Be2O4Ti (Cmce, no. 64) by a search for other structures (r2SCAN, from learned potentials' guesses) -> energy above this phase of the most stable alternative polymorph from a structure search -93 meV/atom
ErGa3 (Pm-3m, no. 221) by DFT (r2SCAN) -> r2SCAN resistivity of a square wire of width 8 nm at 300 K 26.5 micro-ohm cm
Bi3LuO6 (Pc, no. 7), wavelength: 193 by HSE06 with independent particles -> HSE06 absorption coefficient at 193 nm 83.40 per μm, electronic contribution to the relative permittivity from HSE06 bands at the independent-particle level 5.21, Abbe number from the HSE06 band structure 18.8
pyrochlore Hf2La2O7, temperature: 300 by hybrid DFT (HSE06) -> c-axis lattice thermal conductivity at 300 K from the Boltzmann transport equation with HSE06 2.50 W/m-K